DFT results

Task: estimate the PBEsol result for the band of the bend of SiH bonded to three Si (4 modes per cell) at the reacting site before the step Si-H* + HfI4 → Si-HfI3* + HI on Si(100)-(2×1), with one H on each dimer atom (1.2 nm² cell) (remark: not checked against measurements; rough, from few k-points).
Answer: IR intensity per cell summed over both in-plane directions 1200 km/mol

Task: estimate the PBEsol result for the band of the bend of CH bonded to two C and Ru (mixed with the skeletal bend at CH bonded to two C and Ru; the 5th highest in wavenumber of 5 such; 6 modes per cell) at the reacting site after the step O-H* + Ru(EtCp)(dmpd) → O-Ru(EtCp)* + Hdmpd (dmpd = 2,4-dimethylpentadienyl) on (101) surface of α-cristobalite SiO2 with 4.9 Q³ silanols/nm² (in-plane cell area of 1.6 nm²) (remark: not checked against measurements; the product may have lower forms; rough, from few k-points).
Answer: IR intensity per cell summed over both in-plane directions 210 km/mol

Q: What does r2SCAN+rVV10 give for the band of the rock of CH3 bonded to Si (the 3rd highest in wavenumber of 3 such; 2 modes per cell) at the reacting site after the step N-H* + SiMe3Cl → N-SiMe2Cl* + CH4 on β-Si3N4(0001) with 6.0 NH2 and 6.0 NH per nm² (1.5 nm² cell) (remark: not checked against measurements; the product may have lower forms)?
A: The integrated IR absorption intensity per cell, polarised along the surface normal is 6.3 km/mol.